{"formula": "adsorbate-free Mo (110) facet", "case": "Al atom (bonded to 3 C, and to 3 Mo of the surface) of intact adsorbed AlEt3, 0.89 nm⁻² coverage", "xc": "r2SCAN ΔSCF on r2SCAN+rVV10 geometries", "remark": "not checked against measurements; at best metastable, as a reacted form is lower", "core-level Al 2p3/2 binding-energy shift (relative to Al bonded to 3 C in gaseous AlEt3, after adding the adsorbate-free surface's work function) [eV]": -2.29, "initial-state part of the Al 2p3/2 shift (relative to Al bonded to 3 C in gaseous AlEt3, after adding the adsorbate-free surface's work function) [eV]": 0.63, "final-state (screening) part of the Al 2p3/2 shift (relative to Al bonded to 3 C in gaseous AlEt3, after adding the adsorbate-free surface's work function) [eV]": -2.92}
{"formula": "amorphous SiO2 with 4.1 OH per nm²", "case": "reaction O-H* + RuO4 → O-RuO3(OH)* at a full inhibitor layer of 1,2,4-triazole (bound by triazole + OH* → C2H2N3* + H2O; 3.4 per nm²), 1.45 nm² cell, gas at 10 Pa", "xc": "transition-state theory on rev-vdW-DF2//r2SCAN+rVV10", "remark": "not checked against measurements; an unconfirmed saddle; one patch of a glass that a learned potential made; the slab has a lower form; with estimated vibrations", "log10(k/s⁻¹) from the adsorbed state at 250 °C": -2.7}
{"formula": "zinc-blende Si₀.₅Ge₀.₅", "case": "V_Si-B_Ge associate, an ordered alloy, charge -1, spin 1, about C3v symmetry, nucleus: Ge with 3 Si at 2.42 Å, with the most spin, mean of 3 alike", "xc": "PBEsol on HSE06 geometries", "remark": "the ground state is unsure", "Voronoi atomic spin population ρ [electrons]": 0.244}
{"formula": "an isolated pair of neutral Se and Tl atoms", "case": "lowest electronic state found, classical scattering by the repulsive part of the potential, by centre-of-mass energy", "xc": "scalar-relativistic LDA", "remark": "not checked against measurements", "σm at 100 eV [Å²]": 4.99, "σm at 300 eV [Å²]": 3.27, "σm at 1000 eV [Å²]": 1.88, "σm at 3000 eV [Å²]": 1.03}
{"formula": "ferroelectric orthorhombic hafnium dioxide", "case": "Al_Hf", "xc": "r2SCAN with HSE06 band edges", "remark": "the host's gap may be too narrow; the carriers probably lie mostly on the host's atoms; this method missed its lab check", "ε(-1/+1) − Ev [eV]": 1.11, "Ec − ε(-1/+1) [eV]": 4.97}
{"formula": "Rh_6 on TiN(111) with the next N plane completely substituted by NH groups", "case": "energetically preferred 3D or upright adsorption geometry", "xc": "r2SCAN+rVV10", "remark": "an idealized termination", "min. d(Rh–Rh), intracluster [Å]": 2.34, "closest contact with a surface N atom [Å]": 2.11, "Σq_Bader over the cluster atoms [e]": 0.26, "sum of the Hirshfeld spin moments of the cluster atoms [μB]": 5.1, "metal–support adhesion energy of the whole cluster, with the free cluster held in its adsorbed shape (positive if bound) [eV]": 3.58}
{"formula": "low-density amorphous InGaZnO₄ (5.24 g/cm³)", "case": "O atom (bonded to 3 In and 1 Zn at 1.96 to 2.35 Å), pristine structure from quench run 3", "xc": "r2SCAN with semicore states", "remark": "such values missed their lab check; a learned potential made the glass", "¹⁷O quadrupolar coupling constant C_Q [MHz]": 2.85}
{"formula": "bare (0001) face of ruthenium", "case": "MoO2Cl2 adsorbed on a full inhibitor layer of pyridine (bound by pyridine → pyridine*; 2.5 per nm²), supercell area of 1.57 nm²", "xc": "r2SCAN+rVV10", "remark": "the inhibitors move aside, over an unknown barrier", "minimum interatomic distance between Mo of the adsorbed molecule and N of the inhibitor layer [Å]": 2.31, "minimum interatomic distance between O of the adsorbed molecule and Ru of the substrate surface [Å]": 1.94, "z(Mo, precursor) − z(top heavy atom, undisturbed layer) [Å]": 1.1, "net Bader charge of the adsorbed molecule [e]": -0.76}
{"formula": "the aqueous equilibrium C5H8NO4⁻ ⇌ C5H7NO4²⁻ + H⁺", "case": "ligand, in any protonation state: L-glutamate", "xc": "PBE0-D3(BJ)/SMD//B3LYP-D4 with 12 explicit outer waters", "remark": "the method's mean absolute error on like measurements is 1.6 log units", "pKa value at 25 °C": 9.4}
{"formula": "β-trisilicon tetranitride", "case": "Hᵢ-C_Si associate, charge 0, spin 1/2, about Cs symmetry, nucleus: H with 1 N at 1.00 Å, part of the defect, 1.88 Å from the atom with the most spin", "xc": "PBEsol on HSE06 geometries", "remark": "this charge is never the stable one", "isotropic ¹H HFCC a_iso [MHz]": 2.53, "¹H dipolar hyperfine coupling T (A∥ = a_iso + 2T) [MHz]": 7.30, "Voronoi atomic spin population ρ [electrons]": 0.017}
{"formula": "Cl atom transfer from adsorbed CH₃Cl to the Al-terminated Al₃Ta(110) surface, leaving CH₃*", "xc": "harmonic transition-state theory on r2SCAN+rVV10//rev-vdW-DF2", "remark": "the same calculation in rev-vdW-DF2 missed its lab check on barriers", "decadic logarithm of the forward rate coefficient in s⁻¹ at 200 °C": 6.3, "decadic logarithm of the forward rate coefficient in s⁻¹ at 300 °C": 7.4, "decadic logarithm of the forward rate coefficient in s⁻¹ at 400 °C": 8.2, "log10 of the reverse rate constant in s⁻¹ at 300 °C, per site at unit coverages": -8.8, "log10 of the reactive sticking probability at 300 °C": -4.3}
{"formula": "(201) twin boundary in MnP-type NiSi", "xc": "DFT-PBEsol", "remark": "not checked against measurements", "grain-boundary energy, γGB [J m⁻²]": 0.817}
{"formula": "elemental silicon-I", "case": "Hᵢ-Sn_Si associate, total magnetization (μB): 1 for q = 0, 0 for q = -1", "xc": "DFT (r2SCAN)", "remark": "one charge is never the lowest (negative U); this method missed its lab check", "ε(-1/0) − Ev [eV]": 0.38, "Ec − ε(-1/0) [eV]": 0.40}
{"formula": "amorphous 4:1:1 indium-gallium-zinc oxide", "case": "O atom (of a hydroxyl; neighbours In at 2.16 Å (which has 5 O), In at 2.18 Å (5 O); H at 0.982 Å; 0.98 Å from the defect) at an O vacancy holding two H (charge +2; as one H on metal and a hydroxyl; the missing O was bonded to 3 In and 1 Ga; nearest metals In at 2.2 Å, In at 2.2 Å, In at 2.3 Å, Ga at 2.4 Å and In at 3.1 Å)", "xc": "DFT (r2SCAN)", "remark": "not checked against measurements; a learned potential made the glass; without the cell's charged background, about 0.2 eV higher per unit of positive charge; with the core hole its sign may differ", "initial-state O 1s core-level shift (CLS) from the mean O binding energy in the defect-free film [eV]": 0.77, "O 1s BE shift (initial state only, same atom, defective minus pristine) [eV]": 1.05}
{"formula": "fluorite-type cobalt disilicide", "case": "Ru_Co", "xc": "RPBE", "remark": "not checked against measurements", "defect relaxation volume [Å³]": 7.1, "formation energy sensitivity to equibiaxial tensile strain in the (001) plane, ∂E_form/∂ε [meV/%]": -57, "dE_f/dε (uniaxial stress ∥ [100], tensile ε > 0) [meV/%]": -18}
{"formula": "gaseous P(OMe)3", "case": "name: trimethoxyphosphine", "xc": "ωB97X-D3(BJ)", "zero-point vibrational energy [eV]": 3.530}
{"formula": "Zn-doped wurtzite GaN with 6.25% cation substitution and compensating N vacancies on 2.08% of N sites", "case": "fully relaxed, single Ga₄₅Zn₃N₄₇ SQS, single domain", "xc": "r2SCAN+rVV10", "remark": "not checked against measurements", "e33 piezoelectric coefficient [C/m2]": 0.82, "e31 piezoelectric coefficient [C/m2]": -0.42, "e15 piezoelectric coefficient [C/m2]": -0.31, "piezoelectric modulus e31,f of a laterally clamped film [C/m2]": -0.63}
{"formula": "monoclinic La₅B₂N₆", "sg": "C2/m, monoclinic", "case": "crystal structure from r²SCAN, cell edges b, c, a in order of increasing length", "xc": "LAK + Boltzmann transport with a constant relaxation time", "remark": "the same calculation in r2SCAN missed its lab check on Hall coefficients for a constant mean free path; so anisotropic that a polycrystal's value can lie far from the mean", "direction-averaged ordinary low-field Hall coefficient RH at 295 K (negative for electrons) [×10⁻¹⁰ m³/C]": -23.2}
{"formula": "elementary step Ta(NH₂)Cl₂* → Ta(NH)Cl₂* + H* on the N-terminated (10-11) surface of ε-phase TaN", "xc": "rev-vdW-DF2", "breaking N-H bond distance at the TS [Å]": 1.33, "rigid-slab imaginary frequency at the first-order saddle point, given as a positive number [cm^-1]": 1177, "Bader charge on the adsorbate in the transition state (net) [e]": -0.34, "E_ZPE(TS) − E_ZPE(IS) [eV]": -0.20}
{"formula": "bare (0001)-oriented α-Al₂O₃ substrate", "case": "ordered monolayer of the carboxylic acid C13H23F3O2 (R-COOH → RCOO* + H*, R = 12,12,12-trifluorododecyl, H* on a surface anion), Γ = 3.83 molecules nm⁻², 3/cell", "xc": "r2SCAN+rVV10 on rev-vdW-DF2 geometries", "remark": "not checked against measurements; includes a rearrangement of the surface; a surface atom has sunk, which raises the work function, and another form may be as low", "average reaction energy per adsorbate (uncoated surface and gas as reference, negative = favourable) [eV]": -3.46}
{"formula": "Ti substituting for Ru at the Σ3 (111)[1-10] symmetric tilt grain boundary in CsCl-type RuAl", "case": "3.24 solute atoms per nm²", "xc": "r2SCAN + Landauer transport", "remark": "this method missed its lab check on pure metals' clean boundaries; may not be converged", "solute-induced increase in specific grain boundary resistance [fΩ m²]": 0.76, "area-normalized resistance [fΩ m²]": 2.26, "mean electron reflectivity [%]": 75.9, "Landauer conductance per unit area [×10¹⁵ S/m²]": 0.3350}
{"formula": "neutral complex [Hf(H₂PO₂)(OH)₃(H₂O)₂] in water", "case": "distorted octahedral, singlet, ligand bound by 1 O; ligand, in any protonation state: hypophosphite", "xc": "B3LYP-D4/C-PCM with no outer waters", "distance between hafnium and the coordinating oxygen of the ligand [Å]": 2.138, "length of the shortest Hf–OH bond [Å]": 2.005, "longest Hf–OH bond length [Å]": 2.012, "shortest hafnium–water bond length [Å]": 2.309, "Hf–H2O bond length (max) [Å]": 2.346}
{"formula": "hydroxyl-covered anatase TiO₂(001) with a terminal OH density of 4.7 × 10¹⁴ cm⁻²", "case": "C atom (bonded to 3 H and N; one of 2 alike) of intact adsorbed SiMe3(NMe2), 0.78 nm⁻² coverage", "xc": "PBEsol ΔSCF on r2SCAN+rVV10 geometries", "remark": "not checked against measurements; the real surface's full reconstruction is left out; at best metastable, as a reacted form is lower", "C 1s BE shift referenced to C attached to 3 H and one N in TMSDMA vapor [eV]": -0.65}
{"formula": "a-InGaO (In:Ga = 1:2)", "case": "O atom (bonded to 3 Ga; 3.58 Å from the defect) at an O vacancy (charge 0; the missing O was bonded to 4 Ga; nearest metals Ga at 1.8 Å, Ga at 2.1 Å, Ga at 2.3 Å, Ga at 2.3 Å and Ga at 3.2 Å)", "xc": "HSE06 on r2SCAN geometries", "remark": "such values missed their lab check; a learned potential made the glass", "¹⁷O quadrupolar coupling constant C_Q [MHz]": 6.27}